Simulation summary

Calculations on an O atom (bonded to 3 In and 1 Zn; 3.59 Å from the defect) at interstitial H (charge -1; as a hydroxyl; nearest metals Ga at 2.4 Å, Zn at 2.5 Å, Zn at 2.6 Å, In at 2.7 Å and In at 2.8 Å) in amorphous InGaZnO4 (cooled at 3 K/ps) with LAK on r2SCAN geometries (remark: such values missed their lab check; a learned potential made the glass; metals trap two of the electrons, and in HSE06 such forms are almost never as stable as charge +1; includes a lasting rearrangement of the glass) yield a ¹⁷O NMR quadrupolar coupling parameter C_Q of 3.72 MHz.